DFT results

## bare Ru(0001), reaction [C2H3O2]* + HfCpCl3 → Cl* + [C2H3O2]Hf(C5H5)Cl2* (HfCpCl3 = trichloro(cyclopentadienyl)hafnium) at a full inhibitor layer of acetic acid (bound by AcOH → C2H3O2* + ½ H2; 7.6 per nm²), less one molecule per cell,, 1.57 nm² cell, gas at 10 Pa
transition-state theory on rev-vdW-DF2//r2SCAN+rVV10 results
remark: not checked against measurements; with estimated vibrations
Arrhenius activation energy for reaction from the adsorbed state (250 °C): 0.97 eV
lg(k/s⁻¹) for the reaction starting from the adsorbed state, 250 °C: 2.4
log10 of the reverse rate constant in s⁻¹ at 250 °C: -4.4
log10 of the probability of reaction per gas-surface collision at 250 °C: -13.2

## amorphous InGaZnO4, H atom (neighbours Zn at 1.75 Å (which has 4 O); nearest O at 2.52 and 2.56 Å) with the most spin in its sphere at interstitial H (charge 0; as H on metal; nearest metals Zn at 1.8 Å, Zn at 2.3 Å, In at 3.2 Å, Ga at 3.2 Å and In at 3.3 Å)
HSE06 on r2SCAN geometries results
remark: a learned potential made the glass; the structure isn't a minimum in HSE06; this form is never the stable one in HSE06
A_iso(¹H): 1108 MHz
smallest-magnitude eigenvalue of the ¹H hyperfine matrix: 1105 MHz
middle eigenvalue of the ¹H hyperfine matrix (ordered by magnitude): 1108 MHz
principal value of A(¹H) with the largest magnitude: 1111 MHz

## amorphous gallium zinc oxide (1:2 Ga:Zn) with one O replaced by N, O site with Ga–O = 1.85 Å and Zn–O = 1.97, 2.02, 2.12 Å before defect formation
r²SCAN results
remark: a learned potential made the glass; not checked against measurements, and a related check on crystals missed; a single hole may be bound too weakly; one site in one model
effective electron correlation energy (U): 1.10 eV

## the reaction COOH* → COH* + O* on Mo(321)
r2SCAN+rVV10//rev-vdW-DF2 results
remark: the same calculation in rev-vdW-DF2 missed its lab check
E_TS − E_IS, with the adsorbed reactant as initial state: 0.61 eV

## interstitial H in amorphous In-Ga-Zn oxide (In:Ga:Zn = 1:3:6), charge +1, as a hydroxyl whose O is bonded to Zn at 1.99 Å, Zn at 2.05 Å, Zn at 2.06 Å, with the next O 2.37 Å from H
r²SCAN results
remark: a learned potential made the glass; this method's wavenumbers just missed their lab check
harmonic O–H bond-stretching wavenumber: 3652 cm^-1
O–H distance: 0.970 Å
q_Bader(H): 0.57 e

## sapphire (Al2O3), chlorine dopant on an oxygen site next to a chlorine dopant on an oxygen site, charge +2, atom: Al with 4 O at 1.79 to 1.94 Å and 2 Cl at 2.27 to 2.29 Å, 2.3 Å from the defect
HSE06 ΔSCF on r2SCAN geometries results
remark: such values missed their lab check, which had only other elements
Al 2p XPS chemical shift relative to the defect-free host: 0.65 eV

## polar orthorhombic (Pca21) ZrO2 with Sr on 6.25% of the cation sites and compensating vacancies on 3.12% of the O sites, with the dopants filling adjacent cation planes in turn, normal to the polar phase's b axis, stress-free Zr30Sr2O62 cell, monodomain, 1 = long axis, 3 = polarization direction with fluorite as the nonpolar reference
GGA-PBEsol results
remark: not checked against measurements
second-order elastic constant C11: 314 GPa
second-order elastic constant C22: 332 GPa
second-order elastic constant C33: 346 GPa
second-order elastic constant C23: 118 GPa
second-order elastic constant C13: 103 GPa
second-order elastic constant C12: 127 GPa

## I atom loss from gaseous GaHI to form GaH
CCSD(T)//ωB97X-D3(BJ) results
remark: not checked against measurements
bond dissociation energy D_0: 1.60 eV